rock-salt GaN (#225), Li dopant on a Ga site, 1 in 27 / MS0 (remark: doubtful: it includes the strain energy of another functional's geometry) / substitution energy 0.65 eV
Ir5Rh4Co (#123) / HSE12s / density of states within about 0.4 eV of the Fermi level 0.718 states/eV per atom / spin polarisation near the Fermi level -1.83 % / largest spin moment on one atom 2.548 μB
CrCuAl (#129), neutral Al-on-Cu antisite, 24-atom cell / LDA / density of states within about 0.4 eV of the Fermi level 0.503 states/eV per atom
Al4As3Sb (#8), Cd dopant on an Al site (site 3 of 6), 1 in 24 / LDA (remark: doubtful: it includes the strain energy of another functional's geometry) / substitution energy 1.18 eV